Calculated properties

When Co(CO)3(NO) adsorbed on a full inhibitor layer of butanethiol (bound by BuSH → C4H9S* + ½ H2; 6.1 per nm²) on clean (111) facet of Cu (1.48 nm² supercell) is calculated with transition-state theory on optB88-vdW//r2SCAN+rVV10 (remark: not checked against measurements; with estimated vibrations), the decadic logarithm of the molecular desorption rate constant in s⁻¹ at 150 °C is 12.8.
When (cyclopentadienyl)tris(dimethylamido)hafnium adsorbed on a full inhibitor layer of 1-octanethiol (bound by OctSH → C8H17S* + ½ H2; 5.7 per nm²) on bare Ru(0001) (1.57 nm² cell) is calculated with transition-state theory on optB88-vdW//r2SCAN+rVV10 (remark: not checked against measurements; with estimated vibrations), the decadic logarithm of the molecular desorption rate constant in s⁻¹ at 150 °C is 11.9.
When tetrakis(dimethylamido)hafnium adsorbed on a full inhibitor layer of butanoic acid (bound by nPrCOOH + OH* → C4H7O2* + H2O; 5.0 per nm²) on amorphous HfO₂ with 6.7×10¹⁴ OH/cm² (1.19 nm² supercell) is calculated with transition-state theory on ωB97M-V//r2SCAN+rVV10 (remark: not checked against measurements; one patch of a glass that a learned potential made; with estimated vibrations), the decadic logarithm of the molecular desorption rate constant in s⁻¹ at 150 °C is 10.8 and the decadic logarithm of the molecular desorption rate constant in s⁻¹ at 250 °C is 12.4.
When (cyclopentadienyl)tris(dimethylamido)hafnium adsorbed on α-cristobalite SiO₂(101) with a surface Si-H density of 4.9 nm⁻² (1.63 nm² supercell) is calculated with transition-state theory on ωB97M-V//r2SCAN+rVV10 (remark: not checked against measurements), the decadic logarithm of the molecular desorption rate constant in s⁻¹ at 150 °C is 11.4 and the decadic logarithm of the molecular desorption rate constant in s⁻¹ at 250 °C is 12.8.
We ran transition-state theory on optB88-vdW//r2SCAN+rVV10 on tetrakis(dimethylamido)hafnium adsorbed on a full inhibitor layer of (3-aminopropyl)triethoxysilane (bound by APTES → SiC7H18NO2* + C2H5O*; 1.3 per nm²) on clean (110) facet of W (1.48 nm² supercell) (remark: not checked against measurements; its electronic state is in doubt; the reference layer relaxed to a lower form; with estimated vibrations) and found that its decadic logarithm of the molecular desorption rate constant in s⁻¹ at 150 °C is 9.6, its decadic logarithm of the molecular desorption rate constant in s⁻¹ at 250 °C is 11.4 and its decadic logarithm of the molecular desorption rate constant in s⁻¹ at 350 °C is 12.6.
When bis(1-dimethylamino-2-propoxo)copper adsorbed on a full inhibitor layer of aniline (bound by aniline → C6H6N* + ½ H2; 4.5 per nm²) on bare TiN(100) (1.78 nm² cell) is calculated with transition-state theory on optB88-vdW//r2SCAN+rVV10 (remark: not checked against measurements; its electronic state is in doubt; with estimated vibrations), the decadic logarithm of the molecular desorption rate constant in s⁻¹ at 150 °C is 9.0, the decadic logarithm of the molecular desorption rate constant in s⁻¹ at 250 °C is 11.0 and the decadic logarithm of the molecular desorption rate constant in s⁻¹ at 350 °C is 12.3.
When H2 adsorbed on amorphous MoO3 with 4.1 OH per nm² (a model of molybdenum's native oxide), carrying the product of O-H* + Ru(dmpd)2 → O-Ru(dmpd)* + Hdmpd (1.46 nm² supercell) is calculated with transition-state theory on optB88-vdW//r2SCAN+rVV10 (remark: not checked against measurements; one patch of a glass that a learned potential made; the precursor's own reaction is doubtful), the decadic logarithm of the molecular desorption rate constant in s⁻¹ at 150 °C is 12.7, the decadic logarithm of the molecular desorption rate constant in s⁻¹ at 250 °C is 12.9, the decadic logarithm of the molecular desorption rate constant in s⁻¹ at 350 °C is 13.0 and the decadic logarithm of the molecular desorption rate constant in s⁻¹ at 450 °C is 13.0.
We ran transition-state theory on r2SCAN+rVV10 on triisobutylaluminium adsorbed on a full inhibitor layer of butanethiol (bound by BuSH → C4H9S* + ½ H2; 5.9 per nm²) on clean (110) facet of Mo (1.54 nm² supercell) (remark: not checked against measurements; with estimated vibrations) and found that its decadic logarithm of the molecular desorption rate constant in s⁻¹ at 150 °C is 12.5.
When H2 adsorbed on amorphous Al2O3 with 7.2 OH per nm², carrying the product of O-H* + RuCpEt(CO)2 → O-RuEt(CO)2* + CpH (1.11 nm² cell) is calculated with transition-state theory on rev-vdW-DF2//r2SCAN+rVV10 (remark: not checked against measurements; one patch of a glass that a learned potential made; the precursor's own reaction is doubtful; the slab has a lower form), the decadic logarithm of the molecular desorption rate constant in s⁻¹ at 150 °C is 12.8, the decadic logarithm of the molecular desorption rate constant in s⁻¹ at 250 °C is 12.7, the decadic logarithm of the molecular desorption rate constant in s⁻¹ at 350 °C is 12.7 and the decadic logarithm of the molecular desorption rate constant in s⁻¹ at 450 °C is 12.6.
When tetrakis(dimethylamido)hafnium adsorbed on a full inhibitor layer of benzoic acid (bound by PhCOOH + NH2* → C7H5O2* + NH3; 4.3 per nm²), less one molecule per cell, on amorphous Si3N4 with 4.3 NH2 and 4.3 NH per nm² (1.16 nm² cell) is calculated with transition-state theory on r2SCAN+rVV10 (remark: not checked against measurements; one patch of a glass that a learned potential made; the slab has a lower form; with estimated vibrations), the decadic logarithm of the molecular desorption rate constant in s⁻¹ at 150 °C is 11.8.